Simulation summary

1. Tc7N (R-3): DFT (PBEsol) logarithmic mean energy of the phonons that couple 20.2 meV, London penetration depth without defects 55 nm, coherence length without defects 23 nm, spread of the superconducting gap over the Fermi surface 20 %, product of λ and the phonons' mean square energy 505 meV²